First-principles data

Within r²SCAN on HSE06 geometries, a V_{O} center in rutile GeO2 (charge +1, spin 1/2, about C2v symmetry, nucleus: Ge with 6 O at 1.87 to 1.91 Å, 3.42 Å from the atom with the most spin, mean of 4 alike) (remark: this charge is never the stable one) is found to have a nuclear quadrupole coupling constant C_Q of ⁷³Ge of 15.6 MHz and a spin-up minus spin-down electron count in the atom's Voronoi cell of 0.004 electrons. The (Ge_{Si} + N_{O}) complex in low quartz (SiO2) (charge +1, spin 1, about C1 symmetry, nucleus: Ge with 3 O at 1.70 to 1.71 Å and 1 N at 1.90 Å, part of the defect, 1.9 Å from the atom with the most spin) was studied in r²SCAN on HSE06 geometries, where its nuclear quadrupole coupling constant C_Q of ⁷³Ge equals -50.5 MHz and its spin-up minus spin-down electron count in the atom's Voronoi cell equals -0.010 electrons.